{"formula": "Sc₂Sb₂SeTe₅", "sg": "#8", "case": "sheet, 1 layer", "xc": "PBEsol", "remark": "doubtful", "ionization energy [eV]": 5.00}
{"formula": "CdHgSeTe", "sg": "P3m1", "case": "(11-20) surface, 6.8 Å film", "xc": "PBE", "ionization energy [eV]": 5.51}
{"formula": "ZnSO₄", "sg": "#82", "case": "(100) face, 5.0 Å film", "xc": "HSE06@PBE", "ionization energy [eV]": 9.64}
{"formula": "GaAl₂Sb₃", "sg": "#44", "case": "(100) face, 4.4 Å film", "xc": "revPBE+D3", "ionization energy [eV]": 4.76}
{"formula": "alpha-SnO", "case": "sheet, 2 layers", "xc": "PBE+D3(BJ)", "ionization energy [eV]": 4.54, "experiment": "SnO (P4/nmm): ionisation energy = 4.65 eV (film, p-type, measured in air, photoelectron spectroscopy in air)"}
{"formula": "Ge₃Sn", "sg": "#164", "case": "(101̄0) face, 3.6 Å film, hydrogen-capped", "xc": "HSE06", "ionization energy [eV]": 5.16}
{"formula": "trirutile-type MgTa₂O₆", "case": "(001) face, 18.4 Å film", "xc": "LDA", "ionization energy [eV]": 7.77}
{"formula": "K₂PtF₆", "sg": "#164", "case": "(101̄0) face, 20.4 Å film", "xc": "PBE", "ionization energy [eV]": 5.81}
{"formula": "SnGeO₄", "sg": "#31", "case": "(100) face, 7.7 Å film", "xc": "HSE06@PBE", "ionization energy [eV]": 8.03}
{"formula": "Y₃AlN₄", "sg": "#166", "case": "(112̄0) face, 5.0 Å film", "xc": "PBE", "ionization energy [eV]": 3.06}
{"formula": "rutile-type ZrO₂", "case": "(100) face, 7.4 Å film", "xc": "PBE", "ionization energy [eV]": 7.42}
{"formula": "KO₃Br", "sg": "#160", "case": "(112̄0) face, 5.9 Å film", "xc": "PBE+D4", "ionization energy [eV]": 6.55}
{"formula": "SnPt₂S₆", "sg": "#162", "case": "sheet, 2 layers", "xc": "HSE06@PBE", "ionization energy [eV]": 6.82}
{"formula": "PbSnO₂", "sg": "#99", "case": "sheet, 2 layers", "xc": "rev-vdW-DF2", "remark": "doubtful", "ionization energy [eV]": 5.61}
{"formula": "Ga₃P₂As", "sg": "#156", "case": "(112̄0) face, 5.9 Å film", "xc": "HSE06@PBE", "ionization energy [eV]": 5.70}
{"formula": "Al₃AsSb₂", "sg": "#44", "case": "(010) face, 19.1 Å film", "xc": "PBEsol", "ionization energy [eV]": 4.92}